Computed values

r2SCAN run on BaCuN in P1̄, neutral missing N atom (site 2 of 2), cell size N_atoms = 36 finished: calculated gap between filled and empty levels = 0.000 eV
optPBE-vdW run on Cr₂PdTe₆, nanosheet (remark: doubtful: the moment doesn't fit the electron count, so bands are partly filled on this k-mesh) finished: calculated gap between filled and empty levels = 0.000 eV
HSE06+D3(BJ) run on SnGeSSe3 in C2/m, neutral Sn-on-S antisite, 24-atom cell (remark: doubtful: a label or description may not fit the structure that was computed) finished: calculated gap between filled and empty levels = 0.000 eV
HSE06 run on MnSe in I4̄m2, substitutional Fe impurity at the Mn site, 1 of 16 replaced finished: calculated gap between filled and empty levels = 3.160 eV, net spin moment of the cell = 1 μB, largest spin moment on one atom = 4.492 μB
vdW-DF2 run on Mg3Sn2ZnO6 in Pm, neutral O vacancy (next to 1 Mg and 3 Sn), 24-atom cell finished: calculated gap between filled and empty levels = 0.588 eV
OFR2 run on BiIn₂SbTe₆ in Cm finished: calculated gap between filled and empty levels = 0.166 eV
TM run on FeGa₃ in P4₂/mnm, substitutional Sc impurity at the Fe site, 1 of 8 replaced finished: calculated gap between filled and empty levels = 0.000 eV
PBEsol run on Hf₃ZrS₂Se₆ in P3m1, neutral missing Se atom (site 6 of 6), cell size N_atoms = 36 finished: calculated gap between filled and empty levels = 0.000 eV
HSE06 run on ilmenite-type ZnTiO₃ in R3̄, substitutional Ge impurity at the Zn site, 1 of 8 replaced finished: calculated gap between filled and empty levels = 2.690 eV
HSE06 run on SnGeO4 in Cmmm, Al substituting for Sn, 12.5% Al finished: calculated gap between filled and empty levels = 0.000 eV
HISS run on Al₅AsSb₄ in Imm2, neutral missing Sb atom (site 1 of 2), cell size N_atoms = 50 finished: calculated gap between filled and empty levels = 0.561 eV, net spin moment of the cell = 1 μB, largest spin moment on one atom = 0.173 μB
CAM-B3LYP run on RbTlBr3 in R-3 finished: calculated gap between filled and empty levels = 4.471 eV